Q: What does HSE06+D3(BJ) give for Ga substituting for Ta (site 3 of 3) in TaSe2 (P-6m2) (1 in 12)?
A: The substitution energy is 2.88 eV.

Task: estimate the HSE06+D3(BJ) result for a vanadium atom occupying a Nb lattice site in trigonal NbWMoS₆ (#156) (1 out of 4).
Answer: substitution energy 0.01 eV

Q: What does MACE-MPA-0 (machine-learned potential) give for a Ge atom occupying a Si lattice site in tetragonal CaFe₂Si₂ (#139) (1 out of 10)?
A: The substitution energy is 0.42 eV.

Task: estimate the HSE06 hybrid DFT result for Ge substituting for Al (3-fold site) in Ga2Al2N3P (R3m) (1 in 8).
Answer: substitution energy 3.89 eV

Task: estimate the r2SCAN+rVV10 result for an Ir atom occupying a Pd lattice site in orthorhombic MgPdNiO₄ (#74) (1 out of 4).
Answer: substitution energy -0.69 eV

Task: estimate the DFT (PBEsol) result for a Zr atom occupying a Ba lattice site in tetragonal Ba₄BiSe₂ (#141) (1 out of 16).
Answer: substitution energy 2.79 eV

Q: What does r2SCAN+rVV10 give for a Mn atom occupying a Ru lattice site in hexagonal RuIr₃ (#194) (1 out of 6)?
A: The substitution energy is -1.08 eV.

Task: estimate the r2SCAN+D3(BJ) result for C substituting for N (site 3 of 7) in ScGa3Al3N7 (Cm) (1 in 21) (remark: doubtful: it includes the strain energy of another functional's geometry).
Answer: substitution energy 4.54 eV

Task: estimate the MACE-MPA-0 (machine-learned potential) result for a Ru atom occupying a Nb lattice site in A15 Nb₃Pt (1 out of 24).
Answer: substitution energy 0.23 eV

Task: estimate the DFT-LDA result for Pt substituting for Au in YAuAl (Pnma) (1 in 8) (remark: doubtful: it includes the strain energy of another functional's geometry).
Answer: substitution energy -0.77 eV

Q: What does MACE-MPA-0 (machine-learned potential) give for Pt substituting for Ru in TaRuCu (I4mm) (1 in 9)?
A: The substitution energy is -0.75 eV.

Task: estimate the r2SCAN+rVV10 result for a Cu atom occupying a Pt lattice site (next to 8 Pt and 4 V) in tetragonal TiVPt₆ (#123) (1 out of 24) (remark: doubtful: it includes the strain energy of another functional's geometry).
Answer: substitution energy 0.61 eV